Computed values

The point defect Be_Al in cubic Al12Mo (Im-3) (1-in-48 replacement) was studied in DFT (r2SCAN) (remark: doubtful), where its density of states within about 0.4 eV of the Fermi level equals 0.321 states/eV per atom. Within DFT (LDA), tetragonal AlPt2Co (P4/mmm) is found to have a density of states within about 0.4 eV of the Fermi level of 1.126 states/eV per atom, a spin polarisation near the Fermi level of -49.01 % and a largest spin moment on one atom of 1.303 μB. orthorhombic FeRuLa2Si4 (Amm2) was studied in DFT-PBEsol, where its density of states within about 0.4 eV of the Fermi level equals 0.586 states/eV per atom. Within DFT (LDA), the point defect Pd_Au (site 3 of 3) in tetragonal Au3Ni (I4/mmm) (3.33% Pd doping) (remark: doubtful) is found to have a density of states within about 0.4 eV of the Fermi level of 0.857 states/eV per atom. Within r2SCAN+D3(BJ)-ATM, trigonal SnAuAs (P3m1) is found to have a density of states within about 0.4 eV of the Fermi level of 0.450 states/eV per atom. Within DFT (r2SCAN), tetragonal Ir4VLa2Si3 (P-4m2) is found to have a density of states within about 0.4 eV of the Fermi level of 0.571 states/eV per atom, a spin polarisation near the Fermi level of -6.91 % and a largest spin moment on one atom of 0.932 μB. The point defect H_i⁰ in tetragonal AlPd6Y (P4/mmm) (cell size N_atoms = 32) was studied in DFT (r2SCAN), where its density of states within about 0.4 eV of the Fermi level equals 0.549 states/eV per atom. rhombohedral Y8Ge3SbTe4 (R-3m) was studied in r2SCAN+SOC, where its density of states within about 0.4 eV of the Fermi level equals 0.206 states/eV per atom. Within hybrid DFT (HSE06), the point defect Sc_In in cubic In2Pt (Fm-3m) (1-in-16 replacement) is found to have a density of states within about 0.4 eV of the Fermi level of 0.376 states/eV per atom. triclinic Zr5C3Sn2 (P-1) was studied in MS-PBEl, where its density of states within about 0.4 eV of the Fermi level equals 0.293 states/eV per atom. A neutral Ba interstitial in NaBa2Ta3O9 (P-3m1) (30-atom cell) was studied in DFT-PBEsol, where its density of states within about 0.4 eV of the Fermi level equals 0.210 states/eV per atom. The point defect N_i⁰ in tetragonal SnIn2Mg9 (P4/mmm) (cell size N_atoms = 24) was studied in r2SCAN+D3(BJ), where its density of states within about 0.4 eV of the Fermi level equals 0.367 states/eV per atom.